{"formula": "HgKSb", "sg": "P-6m2", "xc": "PBE+D3(BJ)", "density of states within about 0.4 eV of the Fermi energy [states/eV per atom]": 0.077}
{"formula": "Ge7C", "sg": "Cm", "xc": "GFN1-xTB (tight binding)", "density of states within about 0.4 eV of the Fermi energy [states/eV per atom]": 0.101}
{"formula": "HfSeTe", "case": "niobium-on-hafnium substitution (Nb_Hf) in a sheet, 14.3% Nb", "xc": "GGA-PBE", "remark": "doubtful", "density of states within about 0.4 eV of the Fermi energy [states/eV per atom]": 0.348}
{"formula": "Mo2WTa3", "sg": "Amm2", "xc": "GGA-PBEsol", "density of states within about 0.4 eV of the Fermi energy [states/eV per atom]": 0.677, "ΔE_mix vs. Fmmm W2Mo and Fmmm Ta2Mo [meV atom⁻¹]": -35.44}
{"formula": "Al8Cu2AuAg", "sg": "C222", "xc": "GGA-PBEsol", "density of states within about 0.4 eV of the Fermi energy [states/eV per atom]": 0.335}
{"formula": "Bi2K", "sg": "I4_1/amd", "case": "rubidium-on-potassium substitution, 1-in-8 doping, with +3.6% equibiaxial strain parallel to (001)", "xc": "RPBE", "remark": "doubtful", "density of states within about 0.4 eV of the Fermi energy [states/eV per atom]": 0.465}
{"formula": "L10 PtPd", "case": "neutral oxygen in an interstitial position (O_i), 32-atom cell", "xc": "GGA-PBEsol", "remark": "doubtful", "density of states within about 0.4 eV of the Fermi energy [states/eV per atom]": 1.375}
{"formula": "Ba5Ge3", "sg": "P4/ncc", "case": "neutral Ge interstitial, 32-atom cell", "xc": "SCAN", "density of states within about 0.4 eV of the Fermi energy [states/eV per atom]": 0.536}
{"formula": "Th3Y", "sg": "Pm-3m", "case": "hafnium-on-thorium substitution (Hf_Th), 1 in 24", "xc": "r2SCAN meta-GGA", "density of states within about 0.4 eV of the Fermi energy [states/eV per atom]": 1.489}
{"formula": "Mo3Ta2C5", "sg": "P-6m2", "xc": "GGA-PBEsol", "density of states within about 0.4 eV of the Fermi energy [states/eV per atom]": 0.417}
{"formula": "AlMoB", "sg": "C2/c", "xc": "GGA-PBEsol", "density of states within about 0.4 eV of the Fermi energy [states/eV per atom]": 0.235}
{"formula": "R8 Ge", "xc": "DFT-LDA", "density of states within about 0.4 eV of the Fermi energy [states/eV per atom]": 0.121}
{"formula": "VHfO4", "sg": "Cmmm", "case": "indium-on-hafnium substitution (In_Hf), 1 in 4", "xc": "GGA-PBE", "density of states within about 0.4 eV of the Fermi energy [states/eV per atom]": 0.303, "spin polarisation in the vicinity of the Fermi level [%]": 96.31, "total spin moment per cell [μ_B]": 2.999, "largest local magnetic moment (spin contribution) [μ_B]": 0.931}
{"formula": "IrCu3Al8", "sg": "C222", "case": "Zn substituting for Al (next to 11 Al, 2 Cu and 2 Ir), 12.5% Zn", "xc": "GGA-PBEsol", "density of states within about 0.4 eV of the Fermi energy [states/eV per atom]": 0.384}
{"formula": "ordered In0.5Ga0.5Te", "sg": "R-3m", "case": "neutral indium vacancy (V_In), 28-atom cell", "xc": "PBE+D3(BJ)", "density of states within about 0.4 eV of the Fermi energy [states/eV per atom]": 0.355}
{"formula": "CaCuO2", "sg": "P4/mmm", "case": "Sr substituting for Ca, 1 in 8", "xc": "GGA-PBE", "density of states within about 0.4 eV of the Fermi energy [states/eV per atom]": 0.184}